ZrRh₂Bi (space group I4/mmm, #139) / DFT-PBEsol / computed band gap 0.0 eV
Cu₂HgSnTe₂S₂ (space group C2, #5), (111) surface plane / r2SCAN+rVV10 / surface energy 0.5 J/m²